crystal	system	theory	remark	In 3d chemical shift in binding energy, referenced to the average of all In sites in the defect-free film [eV]
low-density amorphous structure of InGaZnO$_4$ at 5.24 grams per cubic centimetre	In atom (with a share of the trapped electrons; neighbours O at 2.17, 2.23, 2.25 and 2.35 Å; nearest metal Ga at 2.70 Å; 1.94 Å from the defect) at an O vacancy (charge 0; the missing O was bonded to 1 In, 1 Ga and 1 Zn; nearest metals Ga at 1.5 Å, In at 1.9 Å, Zn at 3.0 Å, Zn at 3.4 Å and Zn at 3.7 Å)	LAK ΔSCF on r2SCAN geometries	not checked against measurements; a learned potential made the glass	0.22